Simulation summary

Within HSE06, an Cl-decorated As vacancy near the Al₂O₃ interface on the As-terminated In₀.₅Ga₀.₅As(001) surface (1.1 Å into the In₀.₅Ga₀.₅As from its upper (001) interface with Al₂O₃, arsenic-terminated (interface 1)) (remark: one site in one model; this method missed its lab check) is found to have an isotropic HFCC (69Ga) of the atom with the largest spin population, charge state +1 of 1799.9 MHz.